{"formula": "hydroxylated α-Al2O3(1-102), with 4.1 terminal OH and 4.1 bridging OH per nm², after adsorbing 0.8 HCl per nm²", "case": "1.22 nm² cell", "xc": "r2SCAN+rVV10", "remark": "the starting surface has a lower form", "mean atoms-in-molecules (AIM) charge by Bader partitioning for added Cl with Al coordination number 1 [e]": -0.81, "average Cl–Al bond length of added Cl bonded to 1 Al [Å]": 2.287}
{"formula": "Cl-adsorbed β-Si3N4(0001) (rearranged, initially bare, 2.7 atoms/nm²)", "case": "1.50 nm² cell", "xc": "r2SCAN+rVV10", "remark": "a rebuilt layer, which a real surface needn't reach", "mean atoms-in-molecules (AIM) charge by Bader partitioning for added Cl with Si coordination number 1 [e]": -0.77, "average Cl–Si bond length of added Cl bonded to 1 Si [Å]": 2.033}
{"formula": "Au(111) surface carrying 27.5 adsorbed oxygen atoms per nm², with no termination before adsorption", "case": "0.87 nm² cell", "xc": "r2SCAN+rVV10", "remark": "a rebuilt layer, which a real surface needn't reach", "mean QTAIM charge of added oxygen bonded to 3 neighbouring Au, with at least one such neighbour more than 0.6 Å above it [e]": -0.82, "average bond distance r(O–Au) for added O located more than 0.6 Å below the topmost of its 3 bonded Au [Å]": 2.043}
{"formula": "4H polytype SiC(11-20), adsorbed O coverage 7.5 nm⁻² on the initially clean surface", "case": "1.07 nm² cell", "xc": "r2SCAN+rVV10", "remark": "a rebuilt layer, which a real surface needn't reach", "mean atoms-in-molecules (AIM) charge by Bader partitioning for added O with Si coordination number 2 [e]": -1.66, "average O–Si bond length of added O bonded to 2 Si [Å]": 1.651}